formula; case; theory; remark; thermodynamic threshold (T = 0 K) [eV]
gas-phase dissociative electron attachment e⁻ + AlF3(NCMe) → AlF2(NCMe)⁻ (as loosely held pieces) + F; NCMe: acetonitrile; B2GP-PLYP-D3(BJ)//ωB97X-D3(BJ); not checked against measurements; 5.51
dissociative electron ionisation of an isolated TiF2(NH3) molecule into TiF2⁺, neutral NH3 and 2 outgoing electrons; -; ωB97M-V//ωB97X-D3(BJ); not checked against measurements; 9.05